Calculated properties

Task: estimate the PET-OMat-S (machine-learned potential) result for Al1 C2 W3 (No. 194).
Answer: incompressibility 232 GPa

Task: estimate the PET-OMat-S (machine-learned potential) result for Al4 Co1 Ir1 Ni2 (No. 47).
Answer: incompressibility 175 GPa

Q: What does SevenNet-l3i5 (machine-learned potential) give for C2 Si1 Ti1 (No. 186)?
A: The incompressibility is 166 GPa.

Q: What does DFT-LDA give for Hf1 S1 Se1 (No. 156)?
A: The incompressibility is 40 GPa.

Task: estimate the PET-OMAD-S (machine-learned potential) result for Ge3 Sn1 (No. 115).
Answer: incompressibility 55 GPa

Q: What does DFT (PBEsol) give for Ga1 In3 P4 (No. 215)?
A: The incompressibility is 70 GPa.

Q: What does GFN1-xTB (tight binding) give for Al8P7As (Cm)?
A: The incompressibility is 51 GPa.

Q: What does PET-OMat-S (machine-learned potential) give for Mo3CrN4 (C2/m)?
A: The incompressibility is 302 GPa.

Q: What does PET-MAD-S 1.6 (machine-learned potential) give for Al1 As5 B4 (No. 160)?
A: The incompressibility is 109 GPa.

Task: estimate the DFT (PBE) result for fcc Fe (Fm-3m) (remark: not the ground state; doubtful).
Answer: incompressibility 205 GPa
Experiment gives Fe (Fm-3m) a bulk modulus of 127 GPa (fcc, zero-pressure term of linear pressure fit, synchrotron X-ray diffraction).

Q: What does GFN1-xTB (tight binding) give for 2H-SiC (No. 186)?
A: The incompressibility is 203 GPa.
Measurements on SiC (3C, F-43m) find a bulk modulus of 218 GPa (XRD).

Q: What does PET-OMat-S (machine-learned potential) give for L12 PdAu3 (Pm-3m)?
A: The incompressibility is 143 GPa.